{"compound": "wurtzite AlN", "space_group": "P63mc", "system": "Ca on Al's site next to Si on Al's site, charge +1, spin 1/2, about C1 symmetry, nucleus: N with 3 Al at 1.90 to 1.94 Å and 1 Ca at 2.22 Å, with the most spin", "method": "r²SCAN on HSE06 geometries", "remark": "in a test radical the isotropic part was over 25% off the all-electron value", "isotropic ¹⁴N hfcc [MHz]": 42.5, "¹⁴N dipolar HFCC A_dip (A∥ = A_iso + 2A_dip) [MHz]": 33.6}
{"compound": "BN", "space_group": "F-43m", "system": "C on B's site next to Mg on B's site, charge +1, spin 1/2, about Cs symmetry, nucleus: N with 3 B at 1.50 to 1.51 Å and 1 Mg at 1.83 Å, 3.02 Å from the atom with the most spin, mean of 2 alike", "method": "PBEsol on HSE06 geometries", "isotropic ¹⁴N hfcc [MHz]": 0.79, "¹⁴N dipolar HFCC A_dip (A∥ = A_iso + 2A_dip) [MHz]": 2.54, "¹⁴N nuclear quadrupole coupling constant [MHz]": -2.91, "site spin magnetisation (Voronoi-cell integration) [electrons]": 0.043}
{"compound": "hexagonal gallium nitride", "system": "arsenic incorporated on the nitrogen sublattice next to iron incorporated on the gallium sublattice, charge +1, spin 2, about C3v symmetry, nucleus: N with 4 Ga at 1.97 to 2.00 Å, 2.66 Å from the atom with the most spin", "method": "hybrid DFT (HSE06)", "remark": "may be spin-contaminated", "isotropic ¹⁴N hfcc [MHz]": 1.03, "¹⁴N dipolar HFCC A_dip (A∥ = A_iso + 2A_dip) [MHz]": 0.44, "¹⁴N nuclear quadrupole coupling constant [MHz]": 0.29, "asymmetry parameter η": 0.00, "site spin magnetisation (Voronoi-cell integration) [electrons]": 0.021, "site-projected net spin of s character (PAW sphere) [electrons]": 0.002}